First-principles data

Task: estimate the DFT (PBE) result for cubic Cs3Sb (uniaxially strained by -2% along [110]).
Answer: calculated band gap 0.61 eV
Experimentally, unstrained Cs3Sb (DO3, Fm-3m) has a band gap of 1.6 eV.

Q: What does DFT (PBEsol) give for GeO2 (Pccn) (biaxial ε_∥ = +4.5%, (001) plane)?
A: The calculated band gap is 2.47 eV.
In the lab, unstrained GeO2 (amorphous) shows an optical gap of 5.6 eV (absorption edge, fused glass).

Q: What does DFT (PBE) give for AsO6PbSb (P312) ((0001)-plane biaxial strain: +2%, cell clamped out of plane)?
A: The calculated band gap is 1.69 eV.

Task: estimate the vdW-DF result for LiAgGeO3 (Pmm2).
Answer: calculated band gap 0.73 eV

Q: What does PBE+D4 give for Cl2ILi (R-3m) (P = 1.5 GPa)?
A: The calculated band gap is 1.28 eV.

Task: estimate the DFT (PBEsol) result for ordered Mg0.25Hg0.5Zn0.25S (P3m1).
Answer: calculated band gap 0.23 eV

Q: What does PBE+D3(BJ) give for HfSSe (P3m1) (biaxial ε_∥ = +1.5%, (0001) plane)?
A: The calculated band gap is 0.69 eV.

Q: What does DFT (PBE) give for Cu2InAlO4 (P-3m1)?
A: The calculated band gap is 0.64 eV.